Within hybrid DFT (HSE06), a-Ge31Sb21Te21.6Se26.4 (remark: a learned potential made the glass) is found to have a calculated bandgap without tail states of 1.364 eV.